DFT results

Ba2NdCu3O6 (space group P4/mmm) was studied in r2SCAN+U (remark: 4f levels left out), where its energy above the convex hull equals 0.0 meV/atom, its ρ equals 6.47 g/cc and its net magnetic moment excluding 4f moments equals 0.00 μB per formula unit. Within r2SCAN, Hf3PdPt2Zn2Al (space group Amm2) is found to have an enthalpy of formation of -0.9 eV/atom. Within r2SCAN+rVV10, Cs2Li2VTe4 (space group C222) is found to have a mean atomic volume of 35 A^3/atom. CeRu2CP (space group Cmcm) was studied in r2SCAN, where its nearest-neighbour bond length d(Ru–C) equals 1.87 angstrom, its nearest-neighbour bond length d(Ru–P) equals 2.44 angstrom and its nearest-neighbour bond length d(Ce–C) equals 2.68 angstrom. ZrNiIr2 (space group P4/mmm) was studied in r2SCAN, where its per-atom electron population of the occupied Zr(4d) states equals 3.1, its zirconium 4d band centre (filled states only, Fermi level at zero) equals -3.35 eV, its per-atom electron population of the occupied Ni(3d) states equals 8.8, its nickel 3d band centre (filled states only, Fermi level at zero) equals -1.96 eV, its per-atom electron population of the occupied Ir(5d) states equals 8.0 and its iridium 5d band centre (filled states only, Fermi level at zero) equals -3.11 eV. Within r2SCAN, PdPt6B3 (space group P1) is found to have an imaginary part of the interband dielectric function at 3 eV of 15 and an imaginary part of the interband dielectric function at 5 eV of 8.2. TaMoMn4 (space group F-43m) was studied in r2SCAN, where its Re(ε) at 633 nm equals 3.6 and its imaginary relative permittivity (2nk) at 633 nm equals 30. In experiments on Tb3Si2S8I (C2/c), the density is 4.858 g/cm³ (single crystal, calculated from X-ray cell). Within r2SCAN, Tb3Si2S8I (space group C2/c) is found to have a shear modulus of 24.8 GPa, a modulus of elasticity in tension of 65.2 GPa, a Poisson's ratio σ of 0.32, a ρ of 4.80 g/cc, an inverse volume compressibility of 58.5 GPa and an A^U of 0.95. Within r2SCAN+rVV10, C39H32CuIOP2 (space group P1) is found to have a nearest-neighbour bond length d(H–C) of 1.08 angstrom, a nearest-neighbour bond length d(C–O) of 1.37 angstrom, a shortest C–C distance of 1.39 angstrom, a nearest-neighbour bond length d(C–P) of 1.81 angstrom, a nearest-neighbour bond length d(Cu–P) of 2.21 angstrom and a nearest-neighbour bond length d(Cu–I) of 2.51 angstrom. ScZrS (space group P4/nmm) was studied in HSE06, where its theoretical Eg equals 0.0 eV. Within r2SCAN+SOC, Cs3SbBr6 (space group P42/m) is found to have a VB spin splitting of 0.00 meV, a valence-band spin-splitting constant of 0.00 eV Å, a spin splitting ΔCB of 0.00 meV and a conduction band spin splitting parameter αc of 0.00 eV Å. Tl3PmEr2Se6 (space group C2/m) was studied in r2SCAN+rVV10 shifted to the HSE06 gap, where its index of refraction for b-polarized light (589 nm) equals 2.96, its refractive index na at 589 nm equals 2.96 and its refractive index at 589 nm normal to the ab plane equals 3.08.